| crystal | symmetry | system | method | remark | result |
|---|---|---|---|---|---|
| (10-10) hexagonal delafossite CuYO$_2$ surface | - | against: GaAs | band alignment (HSE06, as a correction to r²SCAN+rVV10) | - | HSE06 conduction band offset relative to GaAs for the most stable surface 2.08 eV; HSE06 valence band offset (hole barrier) from GaAs at the most stable surface 0.43 eV; barrier height min(Φ$_e$, Φ$_h$) from GaAs at the HSE06 level 0.43 eV |
| (010) GaOF surface | Pnma | against: GaAs | band alignment (HSE06, as a correction to r²SCAN+rVV10) | - | HSE06 conduction band offset relative to GaAs for the most stable surface -0.68 eV; HSE06 valence band offset (hole barrier) from GaAs at the most stable surface 3.96 eV; barrier height min(Φ$_e$, Φ$_h$) from GaAs at the HSE06 level -0.68 eV |
| (01-12) delafossite CuLaO$_2$ surface | R-3m | against: GaAs | band alignment (HSE06, as a correction to r²SCAN+rVV10) | - | HSE06 conduction band offset relative to GaAs for the most stable surface 2.47 eV; HSE06 valence band offset (hole barrier) from GaAs at the most stable surface -0.03 eV; barrier height min(Φ$_e$, Φ$_h$) from GaAs at the HSE06 level -0.03 eV |
| (011) GeSi$_2$O$_6$ surface | Pbcn | against: GaAs | band alignment (HSE06, as a correction to r²SCAN+rVV10) | about 0.8 eV more on a face of like energy | HSE06 conduction band offset relative to GaAs for the most stable surface 1.03 eV; barrier height min(Φ$_e$, Φ$_h$) from GaAs at the HSE06 level 1.03 eV |
| Ga2SiO5 | Pnnm | (110) surface, against: GaAs | band alignment (HSE06, as a correction to r²SCAN+rVV10) | - | HSE06 conduction band offset relative to GaAs for the most stable surface -1.11 eV; HSE06 valence band offset (hole barrier) from GaAs at the most stable surface 4.82 eV; barrier height min(Φ$_e$, Φ$_h$) from GaAs at the HSE06 level -1.11 eV |